When interstitial sulfur (S(i)) diffusion in MoN (Pnma, #62) (at rest S takes a site of N and pushes that atom out) is calculated with r2SCAN+rVV10 on rescaled r2SCAN geometries (remark: not checked against measurements; the small cell strains the interstitial, raising its energy; the barrier along one axis is at rougher settings; a lower path may have been missed), the migration energy E_m along [010] excluding zero-point energy is 4.54 eV and the E_m along [010] (incl. r2SCAN ZPE) is 4.51 eV.